Simulation summary

r2SCAN run on ScAuBe in P-62m finished: magnetic moment = 0.00 μB per atom
HSE06 with spin-orbit coupling run on zinc-blende gallium arsenide finished: calculated band gap = 1.33 eV; vs lab value: band gap = 1.4 eV (cubic, 298 K)